Calculated properties

GW (G0W0@r²SCAN) gives Ca2B2SiO7 (space group P-421m) a calculated electronic band gap of 8.52 eV.

DD-RSH-CAM predicts that Sb5As3Se12 (space group Pm) has a calculated electronic band gap of 0.98 eV.

optB88-vdW predicts that the (111) surface of Cs2PoAt6 (space group Fm-3m) (6.9 Å film) has a calculated electronic band gap of 1.43 eV.

HSE03 predicts that the Pd4Au2Cu5 (100) surface (space group #12) (12.8 Å thick layer) has a calculated electronic band gap of 0.00 eV.

DFT-HSE06 predicts that ordered Hf0.5Ti0.5NiSi (space group #160) has a calculated electronic band gap of 0.95 eV.

DFT-HSE06 predicts that TaNiB (space group #63) has a calculated electronic band gap of 0.00 eV.

DFT-HSE06 gives a (101) surface slab of LaOBr (around 14 angstroms thick, outermost lanthanum swapped out for antimony) a calculated electronic band gap of 3.77 eV.

HISS predicts that NbSn2Se2S4 (space group #12) has a calculated electronic band gap of 0.00 eV.

DFT-HSE06 gives the RuPt4Pd3 (100) surface (space group #139) (5.8 Å thick layer) a calculated electronic band gap of 0.00 eV.

HSE12 predicts that ordered Zn0.2Cd0.8Se0.4Te0.6 (space group #8) has a calculated electronic band gap of 1.51 eV.

DFT-HSE06 predicts that the YHOSe (100) surface (space group #11) (5.1 Å thick layer) has a calculated electronic band gap of 3.56 eV.

r²SCAN+SOC predicts that In3Ga2Sn2 (space group #12) has a calculated electronic band gap of 0.00 eV.

r²SCAN+rVV10 predicts that a two-dimensional structure of ordered InSe0.75S0.25 (space group #10) (2-layer slab) has a calculated electronic band gap of 1.57 eV.

DFT-HSE06 predicts that Mg2YCu2Ge2 (space group R-3m) has a calculated electronic band gap of 0.00 eV.

DFT-HSE06 predicts that the GaAl2Sb3 (010) surface (space group #9) (13.0 Å thick layer) has a calculated electronic band gap of 1.17 eV.

DFT-HSE06 gives the SrScAgTe3 (001) surface (space group #11) (9.5 Å thick layer) a calculated electronic band gap of 1.71 eV.

HISS gives Ni3AuSn2Sb (space group P1) a calculated electronic band gap of 0.00 eV.

DFT-PBEsol predicts that ordered In0.2Ga0.4Al0.4Sb (space group #8) has a calculated electronic band gap of 0.43 eV.

rVV10 gives a two-dimensional structure of ordered AgBr0.5Cl1.5 (space group #6) (1 monolayer) a calculated electronic band gap of 0.00 eV.

HSE12s predicts that a two-dimensional structure of YI3 (space group #148) (2-layer slab) has a calculated electronic band gap of 4.04 eV.

DFT-r2SCAN predicts that Pb3CdTeSe3 (space group #99) (remark: doubtful: the gap is so narrow that the bands may be crossed or inverted) has a calculated electronic band gap of 0.11 eV.

DFT-PBEsol gives the Y2ScTe2 (101) surface (space group #127) (12.4 Å thick layer) a calculated electronic band gap of 0.00 eV.

DFT-PBEsol gives Ce4CuPt3In2 (space group #38) a calculated electronic band gap of 0.00 eV.

HISS gives Cu2NiSn (space group #129) a calculated electronic band gap of 0.00 eV.